Computed values

When the Pb(Cr) defect in Ca2 Cr1 O6 Ta1 [C2/m] (sublattice concentration 1/4) is calculated with PBEsol (remark: not the ground state; doubtful: the moment doesn't fit the electron count, so bands are partly filled on this k-mesh), the net spin magnetic moment per cell is 9.098 Bohr magnetons and the maximum atom-resolved spin moment is 2.436 Bohr magnetons.

We ran PBEsol on the Co(Pt) defect in Cu5 Pt3 [R-3m] (sublattice concentration 1/12) (remark: doubtful) and found that its net spin magnetic moment per cell is 1.938 Bohr magnetons.

When the Sc(V) defect in Mg1 O3 V1 [Cmcm] (sublattice concentration 1/8) is calculated with PBEsol, the net spin magnetic moment per cell is 6 Bohr magnetons and the maximum atom-resolved spin moment is 0.711 Bohr magnetons.

We ran rVV10 on the I(Te) defect (site 2 of 2) in S2 Se1 Te1 W2 [P3m1] (sublattice concentration 1/6) (remark: doubtful) and found that its net spin magnetic moment per cell is 0.123 Bohr magnetons and its maximum atom-resolved spin moment is 0.018 Bohr magnetons.

When the Gd(Mo) defect in 2H-MoS2 [P6_3/mmc] (sublattice concentration 1/8) is calculated with rVV10 (remark: doubtful), the net spin magnetic moment per cell is 4.938 Bohr magnetons and the maximum atom-resolved spin moment is 6.764 Bohr magnetons.

We ran LDA on a neutral Ge-on-As antisite (site 4 of 4) in a sheet of GeAs2 (48-atom cell) (remark: doubtful: the moment doesn't fit the electron count, so bands are partly filled on this k-mesh) and found that its net spin magnetic moment per cell is 0.500 Bohr magnetons and its maximum atom-resolved spin moment is 0.236 Bohr magnetons.

We ran r2SCAN+rVV10 on Te substituting for Br in HPbSeBr [C2/m] (1 in 6) and found that its net spin magnetic moment per cell is 1 Bohr magnetons and its maximum atom-resolved spin moment is 0.367 Bohr magnetons.

When the V(Rb)^{0} defect in Cs2 Cu1 K2 Rb1 Sb2 [R-3m] (32-atom host supercell) is calculated with PBEsol, the net spin magnetic moment per cell is 0.999 Bohr magnetons and the maximum atom-resolved spin moment is 0.042 Bohr magnetons.